Simulation summary

Task: estimate the SevenNet-0 (machine-learned potential) result for PtRu$_{9}$ (P$\bar{6}$m2).
Answer: bulk modulus B$_{0}$ 285 GPa

Q: What does PET-OMAD-S+D3(BJ) (machine-learned potential) give for Al$_{2}$In$_{3}$B$_{3}$P$_{8}$ (P222) ((010) biaxial strain, ε = -1%)?
A: The E$_{strained}$ − E$_{unstrained}$ is 1.614 meV atom⁻¹ and the ⟨σ$_{∥}$⟩ (tension positive) is -1.506 GPa.

Q: What does DFT-r2SCAN give for MnAg$_{2}$Sr$_{2}$O$_{2}$Se$_{2}$ (I4/mmm)?
A: The polycrystalline transverse sound velocity is 2.399 km/s and the θ$_{D}$^el is 299.8 K.

Q: What does BLYP+D3 give for TlBa$_{2}$O$_{3}$F (P4/nmm) (same cell size and shape as Ba$_{2}$InO$_{3}$F)?
A: The computed bandgap energy is 0.28 eV.

Task: estimate the r2SCAN+rVV10 result for GeInSbTe$_{4}$ (Cm).
Answer: mean bond length between the In site and its 6 nearest neighbours 3.030 Å

Q: What does DFT-PBEsol give for Co$_{2}$PbF$_{6}$ (P$\bar{3}$1m)?
A: The highest spin moment of any atom is 2.667 μ_B.

Q: What does DFT-PBEsol give for ordered Zr$_{0.5}$Ti$_{1.5}$B (P1) (P1 ordering, 41% unlike pairs)?
A: The DOS within ~0.4 eV of E$_{F}$ is 0.799 states/eV per atom and the relative energy E$_{rel}$ (reference: Cm ordering) is -4.050 meV atom⁻¹.

Task: estimate the EAM (force field) result for Ni$_{3}$PtCo$_{4}$ (C2/m) ((100) biaxial strain, ε = -0.75%).
Answer: volume 11.3 Å3/atom

Task: estimate the OFR2 result for PdTiGe (F$\bar{4}$3m).
Answer: reciprocal of the direction-averaged inverse hole effective mass 0.803 m_0

Task: estimate the DFT-r2SCAN result for In$_{4}$AuAgYb$_{2}$ (Amm2) (+3% uniaxial deformation along [010]).
Answer: volume 23.6 Å3/atom

Task: estimate the DFT-HSE06 result for Bi$_{2}$O$_{2}$S (Pnnm) ((100) biaxial strain, ε = +1%).
Answer: computed minimum direct energy gap 2.104 eV

Q: What does HSE06+D3 give for C18H4F4N4S4 (P-1)?
A: The computed minimum direct energy gap is 2.308 eV and the reciprocal of the direction-averaged inverse hole effective mass is 2.950 m_0.

Q: What does DFT-r2SCAN give for MnIr$_{5}$Ta$_{2}$ (Amm2)?
A: The enthalpy of formation is -0.65 eV/atom.

Q: What does PET-OMAD-S+D3(BJ) (machine-learned potential) give for HfMo2Se8 (P-3m1) (remark: doubtful: it relaxed to a cell whose proportions differ from the given one's by over 8%; without LO-TO splitting)?
A: The top zone-centre optical mode is 364 cm⁻¹.

Task: estimate the DFT-r2SCAN result for Sn$_{2}$Rh (Pnma) (under +1.8% shear between [001] and [100]).
Answer: DOS within ~0.4 eV of E$_{F}$ 0.442 states/eV per atom, E$_{strained}$ − E$_{unstrained}$ 0.933 meV atom⁻¹ and shear stress τ 0.784 GPa

Q: What does DFT-PBEsol give for YSc4GaN6 (P2/m) (+4.5% uniaxial strain along [100])?
A: The E$_{strained}$ − E$_{unstrained}$ is 21.40 meV atom⁻¹ and the longitudinal stress in uniaxial tension (+) or compression (−) is 12.93 GPa.

Q: What does AM05 give for Rh$_{2}$NpGe$_{2}$ (I4/mmm)?
A: The DOS within ~0.2 eV of E$_{F}$ is 2.110 states/eV per atom, the DOS spin polarization near E$_{F}$ is 78.24 % and the highest spin moment of any atom is 3.718 μ_B.

Q: What does Stillinger-Weber (force field) give for Zn$_{2}$Hg$_{2}$CdSe$_{5}$ (R3m) (R3m ordering, 12% unlike pairs)?
A: The second-order elastic constant C$_{44}$ is 19.42 GPa, the maximum zone-centre vibrational frequency of the computational cell is 318.2 cm⁻¹, the configurational energy relative to the ordered R3m structure containing 0% unlike pairs is -0.087 meV atom⁻¹, the Poisson's ratio (Hill) is 0.317, the polycrystalline longitudinal sound velocity is 3.669 km/s and the polycrystalline transverse sound velocity is 1.900 km/s.

Task: estimate the r2SCAN+D3(BJ) result for InCuBr$_{4}$ (C2/m) ((100) biaxial strain, ε = +2.4%).
Answer: length of lattice vector a 12.46 Å, b-axis lattice constant 3.972 Å, cell parameter along the c axis 6.796 Å, density ρ 5.002 g/cc, mean nearest-neighbour (NN) spacing 2.675 Å and d$_{min}$(Cu–first shell) 2.696 Å

Task: estimate the DFT-r2SCAN result for In$_{2}$Sc$_{2}$YN$_{5}$ (R3m) (+0.75% uniaxial deformation along [0001]).
Answer: average lateral strain -0.145 %

Task: estimate the DFT-r2SCAN result for Ga$_{4}$AgPd$_{3}$Ca$_{2}$ (P$\bar{4}$m2) ((001) biaxial strain, ε = -1%).
Answer: volume 19.0 Å3/atom

Task: estimate the DFT-r2SCAN result for NaGeBiTe$_{3}$ (P3m1).
Answer: reciprocal of the direction-averaged inverse hole effective mass 0.464 m_0

Q: What does DFT-HSE06 give for Ga$_{2}$B$_{6}$N$_{5}$P$_{3}$ (P3m1) (remark: doubtful: it includes the strain energy of another functional's geometry)?
A: The enthalpy of formation is -0.33 eV/atom.

Q: What does DFT-PBEsol give for Al$_{3}$Co$_{4}$Ti (I4/mmm)?
A: The density ρ is 6.534 g/cc, the mean nearest-neighbour (NN) spacing is 2.459 Å, the length of lattice vector a is 4.027 Å, the cell parameter along the c axis is 11.43 Å and the mean bond length between the Ti site and its 8 nearest neighbours is 2.475 Å.